Computed values

Crystal; Symmetry; System; Theory; Remark; Result
α-Al2O3; R-3c; Mg on Al's site next to N on O's site, in its lowest form at each charge; HSE; "the supercell may bias an open shell's anisotropy; not checked against measurements"; "lowest principal elastic dipole moment at charge +1 and EF = Ev (positive sign: defect expands the lattice) 5.7 eV; median eigenvalue of Pij for q = +1 and EF = Ev (positive = lattice expansion) 13.9 eV; largest principal value of the elastic dipole tensor in charge state +1 with the Fermi level at the VBM (positive for lattice expansion) 21.7 eV"
cubic yttria; -; Ge–N defect pair (Ge_Y–N_O), in its lowest form at each charge; HSE; "the supercell may bias an open shell's anisotropy; not checked against measurements"; "lowest principal elastic dipole moment at charge +1 and EF = Ev (positive sign: defect expands the lattice) -10.3 eV; median eigenvalue of Pij for q = +1 and EF = Ev (positive = lattice expansion) -7.4 eV; largest principal value of the elastic dipole tensor in charge state +1 with the Fermi level at the VBM (positive for lattice expansion) -4.8 eV"
baddeleyite-type hafnia; -; In–Ti defect pair (In_Hf–Ti_Hf), in its lowest form at each charge; r²SCAN; not checked against measurements; "lowest principal elastic dipole moment at charge -1 and EF = Ev (positive sign: defect expands the lattice) -5.7 eV; median eigenvalue of Pij for q = -1 and EF = Ev (positive = lattice expansion) -0.7 eV; largest principal value of the elastic dipole tensor in charge state -1 with the Fermi level at the VBM (positive for lattice expansion) 1.6 eV"
4H-silicon carbide; -; C–P defect pair (C_Si–P_Si), in its lowest form at each charge; r²SCAN; not checked against measurements; "lowest principal elastic dipole moment at charge +1 and EF = Ev (positive sign: defect expands the lattice) -19.7 eV; median eigenvalue of Pij for q = +1 and EF = Ev (positive = lattice expansion) -16.6 eV; largest principal value of the elastic dipole tensor in charge state +1 with the Fermi level at the VBM (positive for lattice expansion) -15.1 eV"
monoclinic zirconium dioxide; P21/c; Si–Sr defect pair (Si_Zr–Sr_Zr), in its lowest form at each charge; HSE; not checked against measurements; "lowest principal elastic dipole moment at charge -2 and EF = Ev (positive sign: defect expands the lattice) 16.1 eV; median eigenvalue of Pij for q = -2 and EF = Ev (positive = lattice expansion) 20.3 eV; largest principal value of the elastic dipole tensor in charge state -2 with the Fermi level at the VBM (positive for lattice expansion) 29.6 eV"
diamond cubic Si; Fd-3m; Au on Si's site next to B on Si's site, in its lowest form at each charge; r²SCAN; "the spin is unsure; the pair may not be bound"; "lowest principal elastic dipole moment at charge -1 and EF = Ev (positive sign: defect expands the lattice) -9.1 eV; median eigenvalue of Pij for q = -1 and EF = Ev (positive = lattice expansion) -9.1 eV; largest principal value of the elastic dipole tensor in charge state -1 with the Fermi level at the VBM (positive for lattice expansion) -6.7 eV"
monoclinic gallium(III) oxide; -; Be–S defect pair (Be_Ga–S_O), in its lowest form at each charge; r²SCAN; not checked against measurements; "lowest principal elastic dipole moment at charge +3 and EF = Ev (positive sign: defect expands the lattice) 1.0 eV; median eigenvalue of Pij for q = +3 and EF = Ev (positive = lattice expansion) 8.9 eV; largest principal value of the elastic dipole tensor in charge state +3 with the Fermi level at the VBM (positive for lattice expansion) 27.5 eV"
MgO; Fm-3m; Ni on Mg's site, in its lowest form at each charge; r²SCAN; "the supercell may bias an open shell's anisotropy; not checked against measurements"; "lowest principal elastic dipole moment at charge -1 and EF = Ev (positive sign: defect expands the lattice) 0.8 eV; median eigenvalue of Pij for q = -1 and EF = Ev (positive = lattice expansion) 5.1 eV; largest principal value of the elastic dipole tensor in charge state -1 with the Fermi level at the VBM (positive for lattice expansion) 6.0 eV"
wurtzite ZnO; P63mc; Ga on Zn's site next to a vacancy of Zn, in its lowest form at each charge; HSEsol; not checked against measurements; "lowest principal elastic dipole moment at charge -1 and EF = Ev (positive sign: defect expands the lattice) -0.6 eV; median eigenvalue of Pij for q = -1 and EF = Ev (positive = lattice expansion) 0.5 eV; largest principal value of the elastic dipole tensor in charge state -1 with the Fermi level at the VBM (positive for lattice expansion) 0.7 eV"
wurtzite BeO; P63mc; F on O's site next to a vacancy of O, in the lowest form on its migration path; r²SCAN; "a rival form or path lies close; not checked against measurements"; "lowest principal elastic dipole moment at charge +1 and EF = Ev (positive sign: defect expands the lattice) -3.0 eV; median eigenvalue of Pij for q = +1 and EF = Ev (positive = lattice expansion) -1.8 eV; largest principal value of the elastic dipole tensor in charge state +1 with the Fermi level at the VBM (positive for lattice expansion) 5.6 eV"